## GeLu12O42SiZr10 [P1]
r2SCAN meta-GGA results
formation energy: -3.6 eV atom⁻¹

## kesterite-type Cu2SiTe4Zn
r2SCAN+rVV10 results
formation energy: -0.2 eV atom⁻¹

## Nb7O18Rb2 [P-3m1]
r2SCAN meta-GGA results
formation energy: -2.9 eV atom⁻¹

## K4Li4Mo3Se7 [Fm-3m]
r2SCAN meta-GGA results
formation energy: -1.1 eV atom⁻¹

## Co13Ni16 [I-43m]
r2SCAN meta-GGA results
formation energy: 0.1 eV atom⁻¹

## BaBi2Mg2 [P3m1]
r2SCAN+rVV10 results
formation energy: -0.5 eV atom⁻¹

## Ag2Al2S3Te [C2]
HSE06 hybrid DFT results
formation energy: -0.8 eV atom⁻¹

## AsTe2Zr2 [R-3m]
rev-vdW-DF2 results
formation energy: -1.0 eV atom⁻¹

## VZn2Ga [P4/mmm]
r2SCAN meta-GGA results
formation energy: -0.2 eV atom⁻¹

## Pd5PtSnSi2 [Pm]
r2SCAN meta-GGA results
formation energy: -0.7 eV atom⁻¹

## B5C2N3Na2 [C2221]
r2SCANh results
formation energy: -0.8 eV atom⁻¹

## InZr3 [Cmcm]
r2SCAN meta-GGA results
formation energy: -0.2 eV atom⁻¹